Formula & Case & Functional & Remark & Piezoelectric coupling coefficient kt^2 [%] \\
\hline
wurtzite GaN doped with 20.8% B on the cation sites & fully relaxed, single Ga38B10N48 SQS & DFT (LDA) & not checked against measurements; functionals disagree widely & 1.2 \\
magnesium- and zirconium-codoped wurtzite GaN, with 16.7% and 16.7% of cation sites occupied, respectively & (0001) film, in-plane biaxial strain -2%, a single quasi-random Ga32Mg8Zr8N48 configuration & DFT (LDA) & not checked against measurements & 5.4 \\
wurtzite Al0.75Sc0.25N with La on 16.7% of the cation sites & (0001) film at -1% biaxial strain, one quasi-random Al28Sc12La8N48 cell & DFT-PBEsol & the same calculation in r2SCAN+rVV10 missed its lab check & 10.1 \\
wurtzite GaN doped with 8.33% In on the cation sites & (0001) film, in-plane biaxial strain -1%, a single quasi-random Ga44In4N48 configuration & DFT (LDA) & not checked against measurements & 1.4 \\
wurtzite AlN with B on 16.7% of the cation sites, with the dopants filling whole columns along c & stress-free, Al40B8N48 cell & DFT-HSE06 & the same calculation in r2SCAN+rVV10 missed its lab check & 6.5 \\
wurtzite GaN with Gd on 33.3% of the cation sites & (0001) film at -2% biaxial strain, one quasi-random Ga32Gd16N48 cell & DFT-r2SCAN & not checked against measurements & 2.8 \\
zinc- and tantalum-codoped wurtzite GaN, with 8.33% and 4.17% of cation sites occupied, respectively & fully relaxed, single Ga42Zn4Ta2N48 SQS & DFT (LDA) & not checked against measurements & 2.1 \\
Ti-substituted wurtzite Al0.67Sc0.33N (cation-site fraction 6.25%) with compensating cation vacancies (cation-site fraction 2.08%) & fully relaxed, single Al28Sc16Ti3N48 SQS & DFT-r2SCAN & the same calculation in r2SCAN+rVV10 missed its lab check & 24.0 \\
Al-substituted wurtzite Zn0.67Mg0.33O (cation-site fraction 4.17%) with compensating cation vacancies (cation-site fraction 2.08%) & fully relaxed, single Zn29Mg16Al2O48 SQS & DFT (LDA) & not checked against measurements & 13.4 \\
wurtzite Al0.67Sc0.33N doped with 16.7% Gd on the cation sites & fully relaxed, single Al24Sc16Gd8N48 SQS & r2SCAN+rVV10 & this method missed its lab check & 22.9 \\
wurtzite AlN doped with 33.3% Dy on the cation sites & fully relaxed, single Al32Dy16N48 SQS & r2SCAN+rVV10 & this method missed its lab check & 12.2 \\
wurtzite ZnO with Cd on 16.7% of the cation sites & stress-free, one quasi-random Zn40Cd8O48 cell & DFT-HSE06 & not checked against measurements & 8.2 \\